Simulation summary

Al$_3$Cu$_2$Y in P6/mmm, Ca$_\text{Y}$, 1 of 6 replaced | r2SCAN+D3(BJ)+SOC (remark: doubtful: it includes the strain energy of another functional's geometry) | substitutional energy: 0.7 eV